Computed values

[r²SCAN] BaScAuSe3 (P21/m), neutral antisite Au on the Se sublattice (AuSe) (next to 3 Au, 2 Ba and 1 Sc), cell size N_atoms = 24: average outward displacement of the defect's nearest neighbors = -0.043 Å, largest host-atom relaxation distance = 0.445 Å
[r²SCAN] Pt2Cu5Ge (Pbam), neutral Cu-on-Ge antisite, 32-atom cell: average outward displacement of the defect's nearest neighbors = -0.020 Å, largest host-atom relaxation distance = 0.069 Å
[r²SCAN] Ta4IrCo (P4/mcc), neutral Co vacancy (VCo), cell size N_atoms = 24: average outward displacement of the defect's nearest neighbors = -0.026 Å, largest host-atom relaxation distance = 0.078 Å
[r2SCAN+D3(BJ)] TiPt2S2Se4 (P-3m1), neutral Pt-on-Ti antisite, 36-atom cell: average outward displacement of the defect's nearest neighbors = -0.035 Å, largest host-atom relaxation distance = 0.035 Å
[r²SCAN] Ca3Pd2As4 (C2/m), neutral antisite Ca on the Pd sublattice (CaPd), cell size N_atoms = 36: average outward displacement of the defect's nearest neighbors = -0.020 Å, largest host-atom relaxation distance = 1.252 Å
[r²SCAN] ZrAg2In (Fm-3m), neutral Zr vacancy, 32-atom cell: average outward displacement of the defect's nearest neighbors = -0.211 Å, largest host-atom relaxation distance = 0.211 Å
[r²SCAN] Mo5CuAl2 (P-4m2), neutral antisite Al on the Mo sublattice (AlMo) (next to 4 Al, 2 Cu and 8 Mo), cell size N_atoms = 32: average outward displacement of the defect's nearest neighbors = 0.003 Å, largest host-atom relaxation distance = 0.070 Å
[r2SCAN+D3(BJ)] SbN2Te2 (P-1), neutral Sb vacancy (VSb), cell size N_atoms = 35: average outward displacement of the defect's nearest neighbors = -0.309 Å, largest host-atom relaxation distance = 1.738 Å
[r²SCAN] Sr2WAgO6 (C2/m), neutral Sr vacancy (VSr), cell size N_atoms = 30: average outward displacement of the defect's nearest neighbors = 0.230 Å, largest host-atom relaxation distance = 0.317 Å
[r²SCAN] Rh3Bi2S2 (R-3m), neutral Bi vacancy (VBi) (6-fold site), cell size N_atoms = 28: average outward displacement of the defect's nearest neighbors = 0.087 Å, largest host-atom relaxation distance = 0.105 Å
[r2SCAN+D3(BJ)] HfZrSe3Te (C2/m), neutral Hf-on-Zr antisite (next to 6 Se), 36-atom cell: average outward displacement of the defect's nearest neighbors = -0.020 Å, largest host-atom relaxation distance = 0.022 Å
[r²SCAN] Ag2CuPO4 (P1), neutral Cu vacancy (VCu), cell size N_atoms = 32: average outward displacement of the defect's nearest neighbors = 0.110 Å, largest host-atom relaxation distance = 0.305 Å
[r²SCAN] BaTiH4 (R-3m), neutral H vacancy (9-fold site), 42-atom cell (remark: doubtful: the cells may differ in a second way, such as a distortion that only some of them made, so their differences needn't come from the stated change): average outward displacement of the defect's nearest neighbors = 0.143 Å, largest host-atom relaxation distance = 0.600 Å
[r²SCAN] BeHgGeSe4 (I-4), neutral Hg vacancy, 35-atom cell: average outward displacement of the defect's nearest neighbors = -0.229 Å, largest host-atom relaxation distance = 0.252 Å
[r²SCAN] Nb2VSi2 (P4/mbm), neutral Nb vacancy (Vac_Nb), cell size N_atoms = 30: average outward displacement of the defect's nearest neighbors = -0.160 Å, largest host-atom relaxation distance = 0.244 Å
[r²SCAN] FrRb2Br3 (P-3m1), neutral Br vacancy (VBr) (next to 3 Fr and 3 Rb), cell size N_atoms = 24: average outward displacement of the defect's nearest neighbors = 0.010 Å, largest host-atom relaxation distance = 0.026 Å
[r²SCAN] Na3Ca3InP4 (P63mc), neutral antisite Ca on the Na sublattice (CaNa), cell size N_atoms = 44: average outward displacement of the defect's nearest neighbors = -0.008 Å, largest host-atom relaxation distance = 0.145 Å
[r²SCAN] Ag4CuIn (P4/mmm), neutral Cu vacancy (VCu), cell size N_atoms = 24: average outward displacement of the defect's nearest neighbors = -0.073 Å, largest host-atom relaxation distance = 0.075 Å
[HSE06] MgZn2SSe2 (I-4m2), neutral S vacancy, 54-atom cell: average outward displacement of the defect's nearest neighbors = -0.144 Å, largest host-atom relaxation distance = 0.636 Å
[r²SCAN] Mg3Cd4ZnO8 (Pmm2), neutral Cd vacancy (site 2 of 3), 32-atom cell: average outward displacement of the defect's nearest neighbors = 0.141 Å, largest host-atom relaxation distance = 0.174 Å
[r2SCAN+rVV10] Ta4WTe10 (Cm), neutral Te vacancy (site 10 of 10), 45-atom cell: average outward displacement of the defect's nearest neighbors = 0.427 Å, largest host-atom relaxation distance = 1.746 Å
[r²SCAN] Sr2ZrSnO6 (C2/m), neutral antisite Zr on the Sr sublattice (ZrSr), cell size N_atoms = 30: average outward displacement of the defect's nearest neighbors = -0.505 Å, largest host-atom relaxation distance = 1.158 Å
[r²SCAN] Hf6PtIn2 (P-62m), neutral antisite Hf on the In sublattice (HfIn), cell size N_atoms = 27: average outward displacement of the defect's nearest neighbors = -0.011 Å, largest host-atom relaxation distance = 0.057 Å
[r²SCAN] Y2HfRh2 (P4/mbm), neutral Rh vacancy (VRh), cell size N_atoms = 30: average outward displacement of the defect's nearest neighbors = 0.037 Å, largest host-atom relaxation distance = 0.213 Å